DFT results

Compound, Space group, System, Functional, Result
VNbCN, Pm, -, LAK, density of states within about 0.4 eV of the Fermi energy 0.600 states/eV per atom
MgSe₂Zn, #29, 2 + 2 superlattice, DFT (PBEsol), average bond length from Mg to its 4 closest atoms 2.567 Å
NiClBr, -, "sheet, two layers, turned 180°, Cl over Ni", PBE+D3(BJ), largest local spin magnetic moment μ_spin 1.442 μ_B; bilayer binding energy 0.233 J m⁻²
InSe, -, "two-dimensional crystal, two layers, turned 180°, Se over In", PBE+D3(BJ), electron affinity χ 4.58 eV